Relaxed structures from a DFT study of these cases:
- interstitial I in TiAl3 (I4/mmm); I takes a site of Al and pushes that atom out
- a neutral Al vacancy in TiAl3 (I4/mmm); the lowest of the inequivalent Al sites
- I trapped at a vacancy of Al in TiAl3 (I4/mmm); the lowest of the inequivalent Al sites
- a neutral Ti vacancy in TiAl3 (I4/mmm)
- I trapped at a vacancy of Ti in TiAl3 (I4/mmm)
- I migration by the interstitial mechanism in TiAl3 (I4/mmm); at rest I takes a site of Al and pushes that atom out

They can include metastable forms, forms that only their symmetry keeps from distorting, and reference structures, such as a clean host or a free molecule. Many lattices were held, and may come from another functional. Learned potentials proposed many of the starting structures, and made any amorphous part.

A supercell (81 Al, 1 I and 27 Ti atoms), relaxed in r2SCAN:
109
Lattice="-11.4657 0 0 0 11.4657 0 5.7329 -5.7329 -12.8346" pbc="T T T"
Al -3.799 -3.8 -12.805
Al 0 -3.797 -12.798
Al 3.8 -3.8 -12.807
Ti -5.732 -1.863 -12.789
Ti -1.896 -1.896 -12.828
Ti 1.897 -1.897 -12.828
Al -3.796 0 -12.798
Al 0 0 -12.805
Al 3.797 0 -12.798
Ti -5.732 1.863 -12.789
Ti -1.897 1.897 -12.828
Ti 1.896 1.896 -12.828
Al -3.8 3.8 -12.808
Al 0.001 3.796 -12.798
Al 3.8 3.799 -12.805
Ti -1.862 5.732 -12.789
Ti 1.863 5.732 -12.789
Al -5.732 -3.825 -10.712
Al -1.913 -3.819 -10.695
Al 1.913 -3.82 -10.694
Al -3.819 -1.913 -10.695
Al 0.001 -1.908 -10.685
Al 3.82 -1.913 -10.694
Al -5.732 0 -10.687
Al -1.908 0 -10.685
Al 1.908 0 -10.684
Al -3.819 1.913 -10.695
Al 0 1.908 -10.685
Al 3.819 1.913 -10.694
Al -5.733 3.825 -10.712
Al -1.913 3.82 -10.695
Al 1.913 3.819 -10.694
Al -3.825 5.733 -10.712
Al 0 5.733 -10.687
Al 3.825 5.733 -10.712
Al -5.732 -1.926 -8.578
Al -1.933 -1.934 -8.608
Al 1.933 -1.933 -8.606
Ti -7.617 0 -8.58
Ti -3.846 0 -8.579
Al -5.732 1.926 -8.578
Al -1.933 1.933 -8.607
Al 1.933 1.933 -8.606
Ti -7.628 3.837 -8.57
Ti -3.837 3.837 -8.57
Ti 0 3.847 -8.579
Al -5.732 5.733 -8.586
Al -1.926 5.733 -8.578
Al 1.926 5.733 -8.578
Ti -7.628 7.628 -8.57
Ti -3.837 7.628 -8.569
Ti 0 7.618 -8.579
Ti 0 0 -8.502
Al -0.003 -2.174 -6.564
Al -2.17 -0.002 -6.565
Al 2.179 0.002 -6.563
Al 0.001 2.174 -6.564
Al -7.6 -1.964 -6.433
Al -3.864 -1.964 -6.433
Al -5.733 0 -6.435
Al -7.599 1.966 -6.433
Al -3.863 1.961 -6.433
Al -5.731 3.843 -6.425
Al -1.963 3.864 -6.433
Al 1.964 3.865 -6.433
Al -7.622 5.733 -6.425
Al -3.843 5.732 -6.424
Al 0 5.733 -6.435
Al -5.732 7.622 -6.425
Al -1.965 7.6 -6.433
Al 1.963 7.601 -6.433
Al 0.006 0 -5.587
Ti -1.856 -1.857 -4.286
Ti 1.852 -1.851 -4.287
Al -7.605 0 -4.315
Al -3.859 -0.001 -4.318
Ti -5.732 1.926 -4.285
Ti -1.85 1.85 -4.286
Ti 1.857 1.855 -4.287
Al -7.643 3.822 -4.298
Al -3.82 3.82 -4.297
Al 0.001 3.859 -4.316
Ti -9.54 5.732 -4.285
Ti -5.732 5.732 -4.287
Ti -1.925 5.732 -4.285
Al -7.645 7.645 -4.298
Al -3.822 7.643 -4.298
Al 0 7.606 -4.317
Ti -5.732 9.539 -4.285
I 0 -0.001 -3.063
Al -5.732 0 -2.138
Al -7.566 2.005 -2.135
Al -3.897 2.003 -2.134
Al -9.46 3.899 -2.135
Al -5.732 3.862 -2.143
Al -2.002 3.897 -2.134
Al -7.604 5.733 -2.143
Al -3.862 5.732 -2.143
Al 0 5.733 -2.138
Al -9.463 7.569 -2.134
Al -5.733 7.604 -2.143
Al -2.005 7.566 -2.135
Al -7.569 9.463 -2.134
Al -3.9 9.46 -2.135
Al -9.106 0.004 -1.998
Al -2.361 -0.004 -1.999
Al 0.004 2.36 -1.999
Al -0.004 9.105 -1.998
Ti 0 0 -0.092

A supercell (81 Al, 1 I and 27 Ti atoms), relaxed in r2SCAN:
109
Lattice="-11.4657 0 0 0 11.4657 0 5.7329 -5.7329 -12.8346" pbc="T T T"
Ti -5.718 -5.73 -12.826
Ti -1.88 -5.728 -12.828
Al -3.777 -3.857 -12.822
Al -0.01 -3.822 -12.822
Ti 5.674 -2.138 -12.793
Ti -1.899 -1.928 -12.827
Al -0.001 -0.006 -12.821
Ti -1.894 1.936 -12.818
Ti 1.89 1.933 -12.821
Al -0.01 3.824 -12.832
Al -3.752 3.888 -12.83
Ti 1.859 5.725 -12.832
Ti -5.707 2.202 -12.671
Al 3.764 -3.965 -12.6
Al -3.664 0.009 -12.529
Al 3.679 0.059 -12.364
Al -1.898 -3.824 -10.684
Al 1.865 -3.836 -10.656
Al -3.813 -1.957 -10.658
Al -0.011 -1.932 -10.688
Al -0.008 1.936 -10.686
Al -1.891 3.841 -10.678
Al 1.875 3.836 -10.682
Al -3.786 5.743 -10.678
Al -0.009 5.733 -10.681
Al -5.713 -3.874 -10.64
Al 3.811 -1.962 -10.636
Al -5.709 0.015 -10.627
Al -1.857 -0.001 -10.639
Al 1.818 0.001 -10.612
Al -3.798 1.974 -10.64
Al 3.816 2.011 -10.626
Al -5.711 3.902 -10.626
Al 3.792 5.701 -10.64
Ti -7.642 -3.814 -8.557
Ti -3.816 -3.817 -8.551
Ti -0.005 -3.817 -8.555
Al -1.913 -1.913 -8.552
Ti -3.823 -0.004 -8.56
Ti -0.004 -0.002 -8.552
Ti 3.825 -0.004 -8.57
Al -1.911 1.909 -8.56
Al 1.911 1.913 -8.551
Al -1.909 5.741 -8.572
Al 1.907 5.737 -8.56
Al -5.726 -1.915 -8.529
Al 1.907 -1.911 -8.539
Al -5.729 1.916 -8.538
Ti -7.643 3.828 -8.547
Ti -3.81 3.83 -8.54
Ti -0.006 3.821 -8.549
Al -5.726 5.743 -8.542
Al -0.002 -1.873 -6.457
Al 0.003 1.843 -6.477
Al -5.763 3.806 -6.451
Al -1.937 3.806 -6.469
Al 1.981 3.811 -6.48
Al -7.595 5.752 -6.452
Al -3.852 5.755 -6.453
Al 0.007 5.752 -6.497
Al -1.941 7.656 -6.453
Al 1.953 7.664 -6.464
Al -7.631 -1.9 -6.427
Al -3.823 -1.904 -6.421
Al -5.734 -0.01 -6.426
Al -1.926 -0.01 -6.422
Al 1.93 -0.007 -6.423
Al -7.634 1.883 -6.422
Al -3.834 1.871 -6.447
Al -5.727 7.666 -6.417
Al 0.069 3.738 -4.674
Al -3.938 3.785 -4.507
Al 0.006 7.744 -4.542
Ti -9.379 5.746 -4.425
Ti -9.539 -1.903 -4.293
Ti -5.73 -1.899 -4.285
Ti -1.917 -1.907 -4.284
Al -7.639 -0.012 -4.288
Al -3.821 -0.013 -4.294
Al -0.004 -0.004 -4.295
Ti -9.536 1.89 -4.291
Ti -5.738 1.874 -4.281
Ti -1.936 1.915 -4.276
Al -7.606 3.788 -4.264
Ti -5.73 5.745 -4.277
Ti -2.036 5.683 -4.329
Al -7.608 7.682 -4.278
Al -3.834 7.668 -4.288
Al 0.102 5.718 -3.113
Al -9.491 -0.039 -2.153
Al 0.137 1.785 -2.157
Al -5.797 -0.069 -2.145
Al -1.918 0.006 -2.141
Al -3.968 1.767 -2.142
Al -7.646 1.923 -2.141
I -1.979 3.733 -2.144
Al -5.725 3.824 -2.144
Al -9.594 3.872 -2.127
Al -7.633 5.734 -2.128
Al -3.927 5.862 -2.126
Al -9.603 7.602 -2.116
Al -1.835 7.592 -2.122
Al -5.768 7.69 -2.131
Al -7.667 9.525 -2.144
Al -3.806 9.542 -2.147
Al 0.003 9.584 -2.147
Al -0.041 5.833 -0.868
Ti -3.818 3.787 -0.005
Al -1.966 9.617 -0.011

A supercell (81 Al, 1 I and 27 Ti atoms), relaxed in r2SCAN:
109
Lattice="-11.4657 0 0 0 11.4657 0 5.7329 -5.7329 -12.8346" pbc="T T T"
Al 0.021 -3.797 -12.791
Al 3.811 -3.8 -12.77
Ti -1.907 -1.885 -12.815
Ti 5.72 -1.888 -12.81
Al -3.829 0 -12.822
Al 3.819 0.001 -12.824
Ti -1.907 1.885 -12.815
Ti 5.721 1.888 -12.81
Al 0.022 3.797 -12.791
Al 3.811 3.8 -12.769
Ti 1.924 5.733 -12.796
Ti 5.703 5.733 -12.791
Al -3.83 -3.79 -12.729
Al -3.83 3.791 -12.73
Al -5.733 -3.822 -10.679
Al -1.906 -3.827 -10.697
Al 1.909 -3.826 -10.696
Al -3.824 -1.907 -10.693
Al 0 -1.911 -10.711
Al 3.827 -1.905 -10.693
Al -5.734 0 -10.69
Al -1.912 0 -10.71
Al 1.915 0 -10.709
Al -3.824 1.907 -10.694
Al 0 1.911 -10.711
Al 3.826 1.906 -10.693
Al -5.733 3.822 -10.679
Al -1.906 3.828 -10.697
Al 1.909 3.826 -10.697
Al -3.818 5.733 -10.681
Al -0.001 5.733 -10.699
Al 3.821 5.733 -10.68
Al 1.903 -1.943 -8.659
Al 1.903 1.944 -8.661
Al -5.71 -1.936 -8.599
Al -1.922 -1.933 -8.62
Ti -3.809 0 -8.594
Ti -0.029 0 -8.598
Al -5.712 1.936 -8.599
Al -1.921 1.932 -8.62
Ti -3.809 3.837 -8.556
Ti -0.013 3.845 -8.579
Ti 3.826 3.849 -8.575
Al -5.719 5.733 -8.555
Al -1.914 5.734 -8.565
Al 1.904 5.733 -8.568
Ti -3.809 7.628 -8.556
Ti -0.012 7.621 -8.579
Ti 3.826 7.618 -8.574
Ti -7.629 0 -8.53
Al 1.751 0.002 -6.705
Al -7.643 -2.136 -6.567
Al -0.026 -1.984 -6.559
Al -5.505 0.001 -6.558
Al -1.965 -0.001 -6.55
Al -0.024 1.985 -6.558
Al -7.642 2.138 -6.566
Al -3.794 -1.961 -6.43
Al -3.794 1.96 -6.431
Al -1.912 3.841 -6.418
Al -5.69 3.854 -6.419
Al 1.878 3.862 -6.431
Al -7.641 5.733 -6.417
Al -3.803 5.733 -6.407
Al -0.014 5.733 -6.413
Al -5.691 7.612 -6.419
Al -1.913 7.625 -6.417
Al 1.877 7.604 -6.432
Al -7.653 0.001 -5.432
Ti -1.889 -1.899 -4.278
Ti -9.481 -1.843 -4.277
Ti -5.811 -1.833 -4.278
Al -3.814 0 -4.277
I 0.02 -0.001 -4.278
Ti -9.48 1.846 -4.277
Ti -5.809 1.835 -4.278
Ti -1.886 1.895 -4.278
Al -7.635 3.842 -4.278
Al -3.835 3.808 -4.277
Al 0.019 3.813 -4.277
Ti -5.722 5.732 -4.277
Ti -1.906 5.732 -4.278
Ti 1.908 5.733 -4.277
Al -7.634 7.623 -4.277
Al -3.836 7.657 -4.278
Al 0.019 7.652 -4.277
Al -7.654 0.001 -3.124
Al -3.793 1.96 -2.124
Al -1.912 3.841 -2.137
Al -9.588 3.862 -2.123
Al -5.69 3.854 -2.136
Al -7.641 5.732 -2.138
Al -3.803 5.733 -2.148
Al -0.014 5.733 -2.142
Al -9.588 7.604 -2.123
Al -5.691 7.612 -2.136
Al -1.913 7.625 -2.138
Al -3.794 9.505 -2.125
Al -5.505 0 -1.998
Al -1.964 -0.001 -2.005
Al -0.024 1.985 -1.997
Al -7.642 2.138 -1.989
Al -7.642 9.33 -1.989
Al -0.027 9.481 -1.997
Al -9.715 0.002 -1.851
Ti -7.628 0 -0.025
Ti -3.809 3.837 0.001
Al -5.718 5.733 -0.001
Ti -3.81 7.628 0.001

A supercell (81 Al, 1 I and 27 Ti atoms), relaxed in r2SCAN:
109
Lattice="-11.4657 0 0 0 11.4657 0 5.7329 -5.7329 -12.8346" pbc="T T T"
Ti -5.722 -5.723 -12.83
Ti -1.914 -5.723 -12.827
Al -3.813 -3.814 -12.797
Al 3.822 -3.815 -12.795
Ti -5.723 -1.915 -12.827
Ti 1.907 1.906 -12.794
Al -3.814 3.821 -12.794
Al 3.83 3.829 -12.823
Al 1.907 -0.208 -10.846
Al -0.207 1.906 -10.846
Al 4.029 1.902 -10.823
Al 1.903 4.029 -10.823
Al -5.721 -3.826 -10.682
Al -1.926 -3.828 -10.697
Al 1.907 -3.836 -10.706
Al -3.827 -1.927 -10.697
Al -0.04 -1.945 -10.721
Al 3.86 -1.94 -10.704
Al -5.707 -0.042 -10.704
Al -1.945 -0.041 -10.721
Al -3.836 1.906 -10.706
Al -5.709 3.855 -10.689
Al -1.94 3.859 -10.704
Al -3.825 5.744 -10.682
Al -0.042 5.758 -10.704
Al 3.856 5.756 -10.689
Al 1.905 1.905 -9.657
Al -5.745 -1.908 -8.567
Al -1.913 -1.914 -8.62
Al 1.918 -1.948 -8.646
Ti -3.838 -0.008 -8.578
Ti 0.063 0.063 -8.558
Ti 3.759 0.062 -8.566
Al -5.726 1.912 -8.557
Al -1.947 1.917 -8.647
Ti -3.832 3.83 -8.554
Ti 0.062 3.758 -8.565
Al -5.752 5.713 -8.552
Al -1.907 5.721 -8.566
Al 1.913 5.739 -8.557
Ti -7.635 7.632 -8.554
Ti -3.827 7.637 -8.555
Ti -0.007 7.627 -8.577
Ti 3.743 3.742 -8.543
Al 1.892 1.891 -7.337
Al -0.048 -1.991 -6.547
Al -1.991 -0.049 -6.548
Al -7.546 -1.989 -6.415
Al -3.828 -1.937 -6.429
Al 2.011 -0.338 -6.426
Al -5.695 -0.044 -6.411
Al -3.824 1.919 -6.426
Al -0.336 2.01 -6.426
Al -5.698 3.866 -6.404
Al -1.988 3.918 -6.415
Al -7.6 5.766 -6.404
Al -3.835 5.761 -6.416
Al -0.043 5.77 -6.41
Al -5.704 7.63 -6.416
Al -1.937 7.637 -6.428
Al 1.92 7.641 -6.426
Al -7.402 1.916 -6.284
Al 1.917 4.063 -6.284
Ti -1.898 -1.897 -4.278
Al -3.824 -0.012 -4.27
I 0.004 0.004 -4.283
Ti -5.709 1.907 -4.256
Ti -1.925 1.904 -4.259
Ti 1.909 1.908 -4.334
Al -3.828 3.84 -4.258
Ti -5.717 5.748 -4.269
Ti -9.558 5.756 -4.255
Ti -1.924 5.751 -4.269
Al -7.625 7.637 -4.258
Al -3.819 7.646 -4.259
Al -0.011 7.642 -4.27
Ti -9.561 9.541 -4.259
Ti -5.714 9.54 -4.269
Al -7.617 -0.025 -4.237
Al -7.617 3.849 -4.234
Al -0.024 3.847 -4.236
Al -5.731 -0.002 -2.138
Al -7.641 1.917 -2.138
Al -3.827 1.917 -2.133
Al -9.548 3.824 -2.139
Al -5.733 3.821 -2.142
Al -1.919 3.827 -2.132
Al -7.644 5.732 -2.142
Al -3.821 5.737 -2.138
Al -0.001 5.734 -2.138
Al -9.548 7.638 -2.133
Al -5.728 7.644 -2.138
Al -1.919 7.641 -2.129
Al -7.638 9.546 -2.131
Al -3.824 9.546 -2.129
Al -9.509 0.001 -2.02
Al -1.955 -0.001 -2.017
Al 0.001 1.955 -2.02
Al 0 9.511 -2.017
Al -5.753 5.712 -0.057
Ti -3.834 0.019 -0.006
Al -5.746 1.912 -0.015
Ti -7.655 3.811 -0.013
Ti -3.825 3.801 -0.026
Al -9.553 5.718 -0.015
Al -1.897 5.713 -0.045
Ti -11.446 7.632 -0.006
Ti -7.665 7.639 -0.026
Al -5.752 9.568 -0.045

A supercell (80 Al, 1 I and 27 Ti atoms), relaxed in r2SCAN:
108
Lattice="-11.4657 0 0 0 11.4657 0 5.7329 -5.7329 -12.8346" pbc="T T T"
Ti -1.91 -5.733 -12.832
Al -3.819 -3.828 -12.814
Al -0.003 -3.828 -12.813
Ti -1.911 -1.909 -12.827
Al -3.814 0 -12.824
Al -0.007 0 -12.824
Ti -1.91 1.91 -12.827
Al -3.819 3.829 -12.814
Al -0.001 3.83 -12.813
Al 3.822 -3.737 -12.615
Al 3.822 3.738 -12.615
Al -5.708 -3.819 -10.672
Al -1.911 -3.825 -10.694
Al 1.886 -3.82 -10.672
Al -3.816 -1.908 -10.693
Al -0.005 -1.907 -10.693
Al 3.823 -1.88 -10.666
Al -5.72 0.001 -10.695
Al -1.911 0 -10.692
Al 1.899 0 -10.695
Al -3.816 1.908 -10.694
Al -0.005 1.909 -10.693
Al 3.822 1.881 -10.666
Al -5.708 3.821 -10.672
Al -1.91 3.826 -10.694
Al 1.887 3.82 -10.671
Al -3.815 5.733 -10.691
Al -0.006 5.733 -10.691
Al 3.822 5.733 -10.673
Ti -3.82 -3.823 -8.556
Al -5.731 -1.913 -8.556
Al -1.911 -1.915 -8.569
Al 1.909 -1.913 -8.556
Ti -3.817 0.001 -8.553
Ti -0.004 0 -8.552
Ti 3.822 0 -8.556
Al -5.731 1.913 -8.556
Al -1.911 1.916 -8.569
Al 1.909 1.913 -8.556
Ti -3.82 3.823 -8.556
Ti -0.001 3.823 -8.556
Ti 3.823 3.827 -8.559
Al -1.911 5.733 -8.556
Ti -0.001 7.643 -8.556
Ti 3.822 7.639 -8.559
Al -5.727 5.733 -8.544
Al 1.906 5.733 -8.543
Al -7.644 -1.923 -6.417
Al -3.824 -1.935 -6.44
Al 0.002 -1.936 -6.44
Al -5.763 0 -6.447
Al -1.91 0.001 -6.438
Al 1.941 0.001 -6.446
Al -7.643 1.924 -6.417
Al -3.824 1.936 -6.44
Al 0.003 1.936 -6.44
Al -5.736 3.828 -6.419
Al -1.911 3.828 -6.421
Al 1.914 3.827 -6.419
Al -7.643 5.733 -6.42
Al -3.818 5.733 -6.418
Al -0.003 5.733 -6.418
Al -5.735 7.639 -6.419
Al -1.911 7.638 -6.421
Al 1.915 7.638 -6.419
Al -3.906 0 -4.497
Al 0.085 0 -4.496
Ti -1.911 -1.875 -4.255
Al -7.644 0 -4.27
Ti -9.549 1.925 -4.278
Ti -5.737 1.923 -4.277
Ti -1.911 1.876 -4.254
Al -7.643 3.83 -4.289
Al -3.815 3.824 -4.298
Al -0.007 3.824 -4.298
Ti -5.732 5.734 -4.285
Ti -1.911 5.733 -4.28
Ti 1.911 5.732 -4.285
Al -7.644 7.637 -4.289
Al -3.814 7.642 -4.299
Al -0.007 7.641 -4.298
Ti -9.55 9.542 -4.278
Ti -5.737 9.542 -4.277
Al -9.56 0 -2.144
Al -5.727 0 -2.143
I -1.911 0 -2.137
Al -7.644 1.905 -2.13
Al -3.942 2.031 -2.138
Al 0.119 2.03 -2.139
Al -1.911 3.816 -2.133
Al -9.511 3.866 -2.139
Al -5.776 3.866 -2.139
Al -7.644 5.733 -2.139
Al -3.815 5.734 -2.148
Al -0.006 5.732 -2.148
Al -9.511 7.6 -2.139
Al -5.776 7.6 -2.139
Al -1.91 7.651 -2.133
Al -3.941 9.436 -2.139
Al 0.12 9.436 -2.139
Al -7.643 9.561 -2.129
Ti -3.787 0 -0.022
Ti -0.034 0.001 -0.022
Ti -11.452 3.827 0.001
Ti -3.834 3.827 0
Al -1.911 5.733 -0.007
Ti -11.453 7.64 0
Ti -3.834 7.639 0.001

A supercell (81 Al, 1 I and 26 Ti atoms), relaxed in r2SCAN:
108
Lattice="-11.4657 0 0 0 11.4657 0 5.7329 -5.7329 -12.8346" pbc="T T T"
Al 0.001 -3.81 -12.822
Ti -5.732 -1.876 -12.827
Ti -1.878 -1.878 -12.822
Ti 1.879 -1.879 -12.823
Al -3.809 0 -12.823
Al 0 0 -12.821
Al 3.811 0 -12.822
Ti -5.732 1.878 -12.827
Ti -1.878 1.879 -12.823
Ti 1.878 1.877 -12.821
Al 0.001 3.81 -12.822
Ti -1.876 5.733 -12.827
Ti 1.878 5.733 -12.827
Al -3.764 -3.764 -12.725
Al 3.763 -3.761 -12.719
Al -3.759 3.762 -12.716
Al 3.758 3.758 -12.71
Al -5.731 -3.756 -10.691
Al -1.883 -3.8 -10.675
Al 1.883 -3.799 -10.674
Al -3.799 -1.883 -10.675
Al 0 -1.9 -10.675
Al 3.8 -1.883 -10.674
Al -5.732 0 -10.687
Al -1.899 -0.001 -10.675
Al 1.9 0 -10.675
Al -3.798 1.882 -10.673
Al 0 1.899 -10.675
Al 3.799 1.881 -10.672
Al -5.733 3.754 -10.688
Al -1.882 3.799 -10.674
Al 1.881 3.799 -10.672
Al -3.755 5.734 -10.69
Al 0 5.734 -10.687
Al 3.755 5.733 -10.689
Ti -3.823 -3.824 -8.568
Ti 3.824 -3.824 -8.569
Al -5.732 -1.908 -8.572
Al -5.733 1.908 -8.571
Ti -3.822 3.823 -8.568
Ti 3.824 3.823 -8.568
Al -5.732 5.732 -8.63
Al -1.908 5.733 -8.572
Al 1.908 5.733 -8.572
Ti 0 -3.816 -8.546
Al -1.909 -1.909 -8.548
Al 1.909 -1.908 -8.547
Ti -3.816 0 -8.546
Ti 0 0 -8.537
Ti 3.817 -0.001 -8.545
Al -1.908 1.908 -8.547
Al 1.909 1.908 -8.546
Ti -0.001 3.816 -8.545
Al -7.637 -1.919 -6.429
Al -3.828 -1.92 -6.43
Al 0 -1.908 -6.425
Al -5.733 0 -6.446
Al -1.908 0 -6.424
Al 1.908 0 -6.423
Al -7.637 1.919 -6.429
Al -3.828 1.919 -6.429
Al 0 1.908 -6.423
Al -5.732 3.827 -6.428
Al -1.918 3.828 -6.429
Al 1.919 3.828 -6.429
Al -7.638 5.733 -6.428
Al -3.827 5.732 -6.429
Al 0 5.732 -6.446
Al -5.733 7.638 -6.429
Al -1.919 7.637 -6.43
Al 1.92 7.637 -6.43
Al -7.605 0 -4.383
Al -3.861 0 -4.389
Al 0.001 3.86 -4.382
Al 0 7.604 -4.389
Al 0.001 0 -4.297
Ti -9.545 1.921 -4.283
Ti -5.732 1.924 -4.287
Ti -1.921 1.921 -4.283
Al -7.636 3.829 -4.29
Al -3.829 3.83 -4.29
Ti -9.541 5.733 -4.287
Ti -5.732 5.733 -4.288
Ti -1.923 5.732 -4.287
Al -7.635 7.636 -4.29
Al -3.829 7.636 -4.29
Ti -9.543 9.544 -4.284
Ti -5.732 9.542 -4.287
Ti -1.921 9.544 -4.286
Al -9.34 0.002 -2.307
Al -2.13 0 -2.315
Al 0.002 2.125 -2.305
Al 0 9.335 -2.317
Al -5.732 0 -2.158
Al 0.001 5.733 -2.157
Al -7.616 1.95 -2.12
Al -3.849 1.95 -2.12
Al -9.516 3.849 -2.12
Al -5.732 3.842 -2.147
Al -1.948 3.849 -2.12
Al -7.624 5.733 -2.147
Al -3.841 5.733 -2.147
Al -9.515 7.617 -2.121
Al -5.733 7.625 -2.147
Al -1.949 7.617 -2.12
Al -7.616 9.518 -2.12
Al -3.849 9.516 -2.12
I -0.01 -0.014 -0.673

A supercell (81 Al, 1 I and 26 Ti atoms), relaxed in r2SCAN:
108
Lattice="-11.4657 0 0 0 11.4657 0 5.7329 -5.7329 -12.8346" pbc="T T T"
Al -3.758 -3.753 -12.804
Al -0.005 -3.824 -12.818
Ti -5.718 -1.895 -12.831
Ti -1.88 -1.881 -12.827
Al -3.806 0 -12.827
Al 0.011 0 -12.828
Ti -5.719 1.896 -12.831
Ti -1.88 1.882 -12.828
Al -3.758 3.753 -12.806
Al -0.004 3.825 -12.817
Ti -1.913 5.733 -12.829
Al -5.536 5.734 -12.723
Al 3.836 -3.753 -12.633
Al 3.835 3.753 -12.631
Al -5.685 -3.764 -10.665
Al -1.894 -3.805 -10.69
Al 1.883 -3.816 -10.687
Al -3.793 -1.885 -10.688
Al 0.006 -1.901 -10.689
Al 3.814 -1.881 -10.68
Al -5.722 0 -10.694
Al -1.89 0.001 -10.683
Al 1.903 -0.001 -10.694
Al -3.794 1.886 -10.69
Al 0.006 1.902 -10.688
Al 3.813 1.88 -10.679
Al -5.686 3.765 -10.666
Al -1.894 3.806 -10.691
Al 1.883 3.816 -10.687
Al -3.748 5.734 -10.662
Al -0.007 5.733 -10.692
Al 3.804 5.732 -10.709
Ti -3.819 -3.826 -8.569
Ti 0.002 -3.819 -8.552
Ti 3.834 -3.839 -8.594
Al -5.731 -1.906 -8.558
Al -1.905 -1.913 -8.559
Al 1.914 -1.917 -8.554
Ti 3.817 0 -8.554
Al -5.732 1.906 -8.559
Al -1.905 1.913 -8.559
Al 1.915 1.918 -8.554
Ti -3.819 3.825 -8.569
Ti 0.001 3.819 -8.553
Ti 3.835 3.84 -8.593
Al -5.719 5.733 -8.571
Al 1.901 5.733 -8.557
Ti -3.812 0.001 -8.548
Ti 0.004 0 -8.542
Al -1.895 5.733 -8.542
Al -5.772 0 -6.451
Al -7.645 -1.922 -6.42
Al -3.833 -1.935 -6.446
Al 0.003 -1.935 -6.438
Al -1.918 0 -6.438
Al 1.936 0 -6.443
Al -7.645 1.923 -6.42
Al -3.832 1.935 -6.445
Al 0.003 1.935 -6.438
Al -5.739 3.828 -6.426
Al -1.909 3.828 -6.419
Al 1.911 3.829 -6.422
Al -7.645 5.733 -6.43
Al -3.819 5.732 -6.422
Al 0 5.732 -6.416
Al -5.738 7.637 -6.427
Al -1.91 7.638 -6.419
Al 1.911 7.635 -6.421
Al -3.923 -0.001 -4.503
Al 0.068 0 -4.482
Al -7.646 0 -4.273
Ti -5.746 1.926 -4.288
Ti 1.898 1.913 -4.254
Al -7.653 3.827 -4.297
Al -3.822 3.825 -4.307
Al -0.01 3.827 -4.288
Ti -5.74 5.732 -4.3
Ti -1.914 5.732 -4.283
Ti 1.911 5.732 -4.29
Al -7.652 7.638 -4.297
Al -3.82 7.64 -4.307
Al -0.01 7.638 -4.288
Ti -5.747 9.538 -4.288
Ti 1.898 9.553 -4.253
Ti -1.919 -1.878 -4.249
Ti -1.918 1.878 -4.249
Al -5.74 0 -2.155
I -2.006 -0.002 -2.165
Al -3.964 2.041 -2.152
Al -5.777 3.878 -2.151
Al -3.814 5.732 -2.157
Al -5.778 7.587 -2.151
Al -3.965 9.424 -2.152
Al -9.531 0.001 -2.132
Al -7.637 1.919 -2.128
Al 0.106 2.035 -2.113
Al -1.921 3.811 -2.13
Al -9.511 3.867 -2.134
Al -7.646 5.733 -2.149
Al -0.009 5.732 -2.145
Al -9.511 7.599 -2.134
Al -1.921 7.653 -2.13
Al 0.105 9.43 -2.115
Al -7.636 9.546 -2.129
Ti -3.82 0 -0.03
Ti -3.838 3.829 -0.004
Al -1.915 5.733 -0.012
Ti -3.838 7.637 -0.004
